Simulation summary

Within PET-OMat-S (machine-learned potential), L10 PdNi in P4/mmm (remark: doubtful: the cell and its end members may not have kept one structure) is found to have an energy of mixing from Ni and Pd in the Fm-3m structure of 23.37 meV/atom.